First-principles data

DFT (r2SCAN) predicts that Ru migration by the vacancy mechanism in TiC in Fm-3m (on C's site, paired with a vacancy of C) (remark: not checked against measurements) has a binding energy of the solute–vacancy pair (positive values mean binding) of 0.74 eV.
r²SCAN on r²SCAN+rVV10 geometries gives an O atom (in ClMoO2; bonded to Mo, and to In of the surface; one of 2 alike) of the adsorbed product of the step MoO2Cl2 → MoO2Cl* + Cl* on (111)-oriented bixbyite In2O3 with a bare surface (coverage 0.56 per nm²) (remark: the product may have lower forms) a Bader charge on O in the ground state of -0.95 e, a Bader atomic charge q(O) in the core-hole final state, hole charge counted of -0.62 e and an extra electrons in the adsorbate's Bader volumes with the core hole relative to the ground state (overestimate of charge transfer) of 0.36.
hybrid DFT (HSE06) gives an O interstitial paired with Al incorporated on the Si sublattice in β-Si3N4 in P63/m (charge +1, spin 1, about C1 symmetry) a spin population summed over all Al atoms of -0.01 electrons, a spin population summed over all N atoms of 1.59 electrons, a spin population summed over all O atoms of 0.41 electrons and a spin population summed over all Si atoms of 0.01 electrons.
r²SCAN-D4//ωB97X-D3(BJ) predicts that the gas-phase ion-pair formation e⁻ + La(vinyl)Cl2 → LaCl2⁺ + C2H3⁻ + e⁻ (remark: not checked against measurements) has an Eth (thermochemical, 0 K) of 8.67 eV.
ωB97X-D3(BJ) predicts that the gas-phase ligand exchange WCl6 + Zn(C2H5)2 → W(C2H5)Cl5 + Zn(C2H5)Cl has a first reactant's reacting W–Cl bond length of 2.27 angstrom, a first-reactant Mayer bond order for the W–Cl bond that undergoes reaction of 1.17, a Hirshfeld partial charge on the W atom of the first reactant of 0.57 e, a d(Zn–C) of the reacting bond in the second reactant of 1.96 angstrom, a Mayer's bond order for the reacting zinc-carbon bond in the second-listed reactant of 0.97 and a Hirshfeld atomic charge q(Zn) in the second reactant of 0.48 e.
harmonic transition-state theory on optB88-vdW//rev-vdW-DF2 predicts that the reaction Ti(CH3)Cl2* → TiCl2* + CH3* on Si-terminated C49-TiSi2(021) (axes a < c < b) (remark: the same calculation in rev-vdW-DF2 missed its lab check on barriers) has a log10 of the reverse rate coefficient in s⁻¹ per surface site at 300 °C, for unit coverages of the reacting species of 5.2.
B3LYP-D4/C-PCM predicts that the second intermediate in the aqueous cleavage of the Si-Si bond of Si(SiH3)F2-SiH3 (a cluster model of silicon) by HF with acetic acid (3 further explicit waters, etchant at 1 mol/L, its parts already together, associative path; at this point: with the bond broken and a new group on the center) has a distance between the central Si and the leaving Si of 3.855 angstrom.
transition-state theory on optB88-vdW//r²SCAN+rVV10 (no better than guessing on published processes) predicts that the initial uptake of GeH4 with no inhibitor on bare Si(100), with buckled dimers (p(2×2)) versus dried amorphous SiO2, with strained, exposed Si and 1.4 free OH per nm² (precursor at 10 Pa) (remark: r2SCAN+rVV10 missed its lab check on sticking probabilities; first steps on ideal surfaces, not a film's selectivity; one patch of a glass that a learned potential made; the limits are for a further step that takes 1 s or no time; the slab has a lower form; this approach missed its lab check on selectivity; uptake on bare Si may be too low) has a lower limit of the log10 uptake rate ratio (bare Si to dried SiO2) at 400 °C of 2.9, a lower limit of the log10 uptake rate ratio (bare Si to dried SiO2) at 500 °C of 2.5, a lower limit of the log10 uptake rate ratio (bare Si to dried SiO2) at 600 °C of 1.7, an upper limit of log10 S at 400 °C (S = uptake rate on bare Si divided by that on dried SiO2) of 6.8, an upper limit of log10 S at 500 °C (S = uptake rate on bare Si divided by that on dried SiO2) of 6.6 and an upper limit of log10 S at 600 °C (S = uptake rate on bare Si divided by that on dried SiO2) of 6.6.
harmonic transition-state theory on RPBE//rev-vdW-DF2 gives the reaction Mo(CO)6* → Mo(CO)5* + CO* on Si-terminated tetragonal MoSi2(112) precovered with 2.4 Cl per nm² (1.65 nm² cell) (remark: the reactant is unbound in this method, so this means little) a decadic logarithm of the forward rate coefficient in s⁻¹ at 200 °C of -6.6, a decadic logarithm of the forward rate coefficient in s⁻¹ at 300 °C of -3.6 and a decadic logarithm of the forward rate coefficient in s⁻¹ at 400 °C of -1.5.
RPBE ΔSCF on r²SCAN+rVV10 geometries predicts that a Si atom (bonded to 4 O) of gaseous tetramethoxysilane (Si(OMe)4) (isolated molecule) has a Si 2p3/2 binding energy (referenced to the vacuum level, calibrated to one measured line) of 107.56 eV and a XPS chemical shift of Si 2p3/2 vs. Si bonded to 4 H in SiH4(g) of 0.46 eV.
ωB97M-V//ωB97X-D3(BJ) predicts that gaseous Mo(CO)4(PF3) (name: tetracarbonyl(trifluorophosphine)molybdenum) (remark: not checked against measurements) has a vertical ionization energy of 8.35 eV, a vertical electron affinity of 1.73 eV, an EA_adiab of 2.01 eV and an anion VDE of 2.31 eV.
r²SCAN+rVV10//rev-vdW-DF2 predicts that Ir(EtCp)(chd) adsorbed on Ir(211) precovered with 1.6 (EtCp) per nm² (1.82 nm² cell, chd: 1,3-cyclohexadiene) (remark: the same calculation in rev-vdW-DF2 missed its lab check on clean surfaces) has an adsorbate binding energy (negative = attractive) of -3.62 eV.
harmonic transition-state theory on optB88-vdW//rev-vdW-DF2 predicts that the reaction NH* → H* + N* on Si-terminated TiSi(210) (axes b < c < a) (remark: the same calculation in rev-vdW-DF2 missed its lab check on barriers) has a decadic logarithm of the forward rate coefficient in s⁻¹ at 200 °C of -1.6, a decadic logarithm of the forward rate coefficient in s⁻¹ at 300 °C of 1.0, a decadic logarithm of the forward rate coefficient in s⁻¹ at 400 °C of 2.9 and a log10 of the reverse rate coefficient in s⁻¹ per surface site at 300 °C, for unit coverages of the reacting species of 3.0.
r²SCAN+rVV10 predicts that one tantalum atom on an unsupported, defect-free monolayer of 1T-PtS2 (remark: this method missed its lab check; may not be converged) has an E_ads at the most favorable site, referenced to the isolated atom, positive for binding of 7.93 eV, a saddle-point energy for permeation relative to the free atom of -4.98 eV, an energy at the most stable site relative to bulk Ta of 0.37 eV and a transition-state energy of through-layer migration, bulk tantalum as reference of 3.33 eV.
DFT (PBEsol) gives one layer of pseudomorphic Ag on Mo(110) (remark: the clean slab's structure differs between functionals; the added element's arrangement is assumed) a workfunction of 4.6 eV.
binary-encounter-Bethe (BEB) theory on Hartree-Fock orbitals with an ωB97M-V threshold gives gaseous BF2(OH) (name: difluoro(hydroxy)borane) (remark: not checked against measurements) a total EI cross section (200 eV) of 4.47 Å², a total EI cross section (500 eV) of 2.97 Å² and a total EI cross section (1000 eV) of 1.90 Å².
HSE06 (relaxed in HSE06) predicts that an O vacancy in amorphous In-Ga-Zn oxide (In:Ga:Zn = 2:1:3) (remark: a learned potential made the glass; not checked against measurements; the RPA puts such levels lower in energy; leaves out sites that trap nothing; some of its traps are shallow in r2SCAN, and may ionise in a larger cell) has a σ of ε(+2/0) over sites of 0.36 eV, a SD of the (+2/0) CTL over sites, with any downhill hop taken in both charge states of 0.30 eV and a std. dev. over sites of the (+2/0) charge-state transition level, both charges at a fixed site of 0.30 eV.
r²SCAN+rVV10 gives the etch step *NH + HBr(g) → Br (on 1 Al) + *NH-H (HBr splitting its H-Br bond) on AlN(10-10) with each surface Al terminated by one F and each surface N by one H (0.93 nm² cell) a N-H distance at the transition state (a bond that the reaction forms) of 1.14 Å and a scissile Br–H bond length in the transition structure of 1.83 angstrom.
HISS + transition-state theory with a kT/h prefactor gives a three-Ga-backed N dangling-bond trap near Si3N4 on polar-face Al0.25Ga0.75N (0.9 Å into the Al0.25Ga0.75N from interface 2, the N face, (000-1), of Al0.25Ga0.75N against Si3N4, total charge 0, reaction: N• + H2 → N-H + H) (remark: one path at one site in one model; the released atom ends up bonded, not free; not checked against measurements) a log10 kr (s⁻¹, ZPE-corrected, T = 125 °C) of -0.4 and a log10 kr (s⁻¹, ZPE-corrected, T = 400 °C) of 5.3.
ωB97M-V//ωB97X-D3(BJ) predicts that the gas-phase dissociative ionization e⁻ + RuCl(NH2) → Ru(NH2)⁺ + Cl + 2 e⁻ (remark: not checked against measurements) has an Eth (thermochemical, 0 K) of 11.34 eV.
LAK on r²SCAN geometries gives an In atom (bonded to 5 O; 3.56 Å from the defect) at an O vacancy (charge 0; the missing O was bonded to 2 In and 1 Zn; nearest metals In at 1.8 Å, Zn at 2.2 Å, In at 2.5 Å, Ga at 3.3 Å and In at 3.6 Å) in amorphous InGaZnO4 with a low mass density of 4.75 g cm⁻³ (remark: such values missed their lab check, which had only other elements; a learned potential made the glass; includes a lasting rearrangement of the glass) a ¹¹⁵In NQCC (C_Q) of 343 MHz.
RPBE//rev-vdW-DF2 predicts that SiCl4* → SiCl3* + Cl* on the Si-terminated CoSi2(111) surface (remark: the reactant is unbound in this method, so this means little) has an activation energy from the adsorbed reactant of 1.40 eV.
DFT (PBEsol) gives a substitutional Ta dopant in fcc Co (remark: the same calculation in RPBE missed its lab check) a relaxation volume ΔV_rel of 5.1 Å^3, a slope of the defect formation energy versus biaxial strain in the (111) plane (tensile positive) of -112 meV/% and a strain coefficient of the formation energy for uniaxial stress along [100], tension positive of -21 meV/%.
RPBE gives a single Cu adatom at a close-packed step of W(110) (remark: the same calculation in r2SCAN+rVV10 missed its lab check on metal adatoms) an adsorption energy at the step foot, relative to the free atom (negative = bound) of -3.439 eV.